DFT results

r2SCAN+rVV10 predicts that Mo₈C₃P in P422 has a formation energy from the elements of 0.10 eV/atom. rVV10 predicts that In4Ga4Se7Te in Pm has a formation energy from the elements of -0.47 eV/atom. r2SCAN+rVV10 gives Sr₃Al₂Ge₂ in Immm (remark: doubtful: it includes the strain energy of another functional's geometry) a formation energy from the elements of -0.61 eV/atom. OFR2 predicts that Ta2V3Mo in R-3m (remark: doubtful: it includes the strain energy of another functional's geometry) has a formation energy from the elements of -0.16 eV/atom. PET-OMAD-S+D3(BJ) (machine-learned potential) predicts that a sheet of Hf2ZrTiSe8 in C2/m (1 layer) has a formation energy from the elements of -1.07 eV/atom. PBEsol gives CsKNa₂Mg₄Bi₄ in I4mm a formation energy from the elements of -0.44 eV/atom. PBEsol predicts that Au₈Ga₂Sb in C2/m has a formation energy from the elements of -0.06 eV/atom. r2SCAN+D3(BJ) predicts that Ag₈In₂Sn in C2/m has a formation energy from the elements of -0.02 eV/atom.